DFT-PBEsol predicts that the (101̄1) rhombohedral intermetallic Co₂Ni₂Cu surface [R3̄m, #166] (6.4 Å slab) has an average DOS within approximately ±0.2 eV of the Fermi level of 1.281 states/eV per atom, a spin polarization ratio near the Fermi energy of -74.78 % and a highest spin magnetic moment among all atomic sites of 1.819 μ_B.

DFT-PBEsol gives the (010) orthorhombic Ta₂NbCN₂ surface [Amm2, #38] (9.2 Å slab) an average DOS within approximately ±0.2 eV of the Fermi level of 0.520 states/eV per atom.

DFT-PBE gives the (001) surface of orthorhombic hafnium niobium nitride (Hf₂NbN₃) [Immm, #71] (9.5 Å slab) an average DOS within approximately ±0.2 eV of the Fermi level of 0.511 states/eV per atom.

DFT-PBEsol gives a slab model of the (101̄0) surface of intermetallic AuCuSn₂ (t ≈ 7 Å, outermost Sn atoms replaced with Bi) (remark: doubtful) an average DOS within approximately ±0.2 eV of the Fermi level of 0.347 states/eV per atom.

r²SCAN+D3(BJ) predicts that the (101) tetragonal intermetallic Th₂Cu surface [I4/mcm, #140] (11.1 Å slab) has an average DOS within approximately ±0.2 eV of the Fermi level of 1.127 states/eV per atom.

DFT (LDA) predicts that the (110) tetragonal intermetallic Ti₂Ag surface [I4/mmm, #139] (12.1 Å slab) has an average DOS within approximately ±0.2 eV of the Fermi level of 1.347 states/eV per atom.

DFT-PBEsol gives the (0001) alpha-cobalt surface [P6₃/mmc, #194] (13.9 Å slab) an average DOS within approximately ±0.2 eV of the Fermi level of 0.865 states/eV per atom, a spin polarization ratio near the Fermi energy of -63.50 % and a highest spin magnetic moment among all atomic sites of 1.671 μ_B.

DFT-PBE predicts that the (112̄0) delafossite PdCoO₂ surface (7.0 Å slab) has an average DOS within approximately ±0.2 eV of the Fermi level of 0.492 states/eV per atom.

WC predicts that the (100) D023-ZrGa₃ surface (10.0 Å slab) has an average DOS within approximately ±0.2 eV of the Fermi level of 0.396 states/eV per atom.

DFT (LDA) predicts that a slab model of the (001) surface of HfC (hafnium carbide) (thickness: approx. 12 Å) has an average DOS within approximately ±0.2 eV of the Fermi level of 0.150 states/eV per atom.

DFT-PBE predicts that hexagonal intermetallic AgAl₃ [P6̄m2, #187] has an average DOS within approximately ±0.2 eV of the Fermi level of 0.371 states/eV per atom.

DFT (r2SCAN) predicts that the (112̄0) WC-type niobium nitride surface (14.8 Å slab) has an average DOS within approximately ±0.2 eV of the Fermi level of 0.329 states/eV per atom.

DFT (LDA) predicts that Ag3Sn [Pmmn] has an average DOS within approximately ±0.2 eV of the Fermi level of 0.271 states/eV per atom.

r²SCAN+D3(BJ) gives the (0001) hexagonal close-packed sodium surface (12.4 Å slab) an average DOS within approximately ±0.2 eV of the Fermi level of 0.478 states/eV per atom.

DFT (LDA) gives tetragonal intermetallic PtCuAl₄ [I422, #97] (remark: doubtful) an average DOS within approximately ±0.2 eV of the Fermi level of 0.392 states/eV per atom.

DFT-PBEsol gives the (0001) surface of Lu [P63/mmc] (10.9 Å film) an average DOS within approximately ±0.2 eV of the Fermi level of 2.326 states/eV per atom.